Simulation summary

## TiNi4Pt [F-43m]
r2SCAN results
theoretical energy gap: 0.00 eV

## rhombohedral CCrNTi [R3m], at p = 7.5 GPa
PET-OMat-S (machine-learned potential) results
atomic volume: 9.0 Å³ per atom

## orthorhombic NiGe [Pnma], +1.6% biaxial strain in the (010) plane
HSE06 results
lowest optical phonon frequency at Γ (imaginary shown as negative): 109.4 1/cm

## SrCa2Al2As4 [C2/m]
r2SCAN results
remark: without LO-TO splitting
ω_max(Γ): 378 1/cm

## triclinic BrI7O2Te2 [P1]
rVV10 results
theoretical density: 4.601 g/cm3
average distance from each atom to its closest neighbor: 2.524 Å
lattice parameter a: 8.027 Å
cell parameter along the b axis: 8.142 Å
c-axis lattice parameter: 8.302 Å
average distance from the Te site to its 2 nearest neighbors: 2.223 Å

## monoclinic BaPb3S6Zn2 [C2/m]
MACE-MPA-0+D3(BJ) (machine-learned potential) results
lowest optical phonon frequency at Γ (imaginary shown as negative): -43.15 1/cm

## orthorhombic Au2KPSe4 [I222]
SevenNet-l3i5 (machine-learned potential) results
enthalpy of formation: -0.36 eV per atom

## monoclinic Au4BaSb4Sr3 [C2/m]
r2SCAN results
theoretical density: 7.985 g/cm3
average distance from each atom to its closest neighbor: 2.987 Å
lattice parameter a: 19.70 Å
cell parameter along the b axis: 4.742 Å
c-axis lattice parameter: 8.206 Å
angle between the a and c axes of the conventional cell: 114.6 deg

## tetragonal Co2HfSi2 [I4/mmm], -2% biaxial strain parallel to (110)
PBEsol+DMFT results
largest long-lived d-shell local moment in the paramagnetic state: 0.146 Bohr magnetons
largest unscreened (instantaneous) d-shell local moment: 1.338 Bohr magnetons
quasiparticle mass renormalisation: 1.248

## rhombohedral F6FrRu [R-3m]
optB86b-vdW results
theoretical energy gap: 1.24 eV

## Rh2Cu3 [I4/mmm], at 4 GPa
PBEsol results
remark: without LO-TO splitting
ω_max(Γ): 265 1/cm

## orthorhombic AuCa2Pd [Amm2]
r2SCAN results
atomic volume: 24.3 Å³ per atom

## cubic CrNi3 [Pm-3m], with the lattice vectors of CrIr3
HSEsol results
theoretical energy gap: 0.00 eV

## orthorhombic Co4Ge4Zr3 [Immm], -2.4% biaxial strain parallel to (001)
PBEsol results
lowest optical phonon frequency at Γ (imaginary shown as negative): 104.2 1/cm

## NaMgSb [F-43m]
BEEF-vdW results
me*: 0.09 m₀

## orthorhombic Mo2NbP4Ta [Amm2]
PET-OMat-S (machine-learned potential) results
B0: 195 GPa